{"formula": "(C16H17ONSe)(C16H17O2N)", "sg": "P1", "xc": "r2SCAN+D4", "calculated min. direct gap [eV]": 2.15}
{"formula": "YRh2", "sg": "Fd-3m", "case": "(210) surface", "xc": "r2SCAN", "E_vac − EF [eV]": 3.7}